First-principles data

| Compound | Symmetry | Case | Method | Remark | Result |
|---|---|---|---|---|---|
| PtSb2 | #164 | - | DFT-PBE | doubtful | cell length a 3.995 Å; length of lattice vector c 5.314 Å |
| CoSe | #225 | at 3 GPa | DFT-PBE | - | mean density of states in a window of roughly ±0.2 eV centred on EF 1.263 states/eV per atom; mean Fermi speed 4.040 10⁵ m/s; GH 36.72 GPa; Hill-averaged Young's modulus 101.3 GPa; single-crystal elastic constant C11 260.6 GPa; single-crystal elastic constant C12 78.37 GPa |